Computed values

When the Ba-Sr compound BaSr (space group P-6m2) is calculated with r2SCAN (remark: doubtful), the intrinsic resistivity at 300 K is 89.0 micro-ohm cm.
When CaAlSi (space group P4/nmm) is calculated with PBEsol, the intrinsic resistivity at 300 K is 23.2 micro-ohm cm.
We ran PBEsol on yttrium copper silicide (YCu<sub>3</sub>Si<sub>2</sub>) (space group Cmmm) and found that its intrinsic resistivity at 300 K is 13.6 micro-ohm cm.
We ran PBEsol on Ti2NbC2Si (space group P63mc) and found that its intrinsic resistivity at 300 K is 17.1 micro-ohm cm.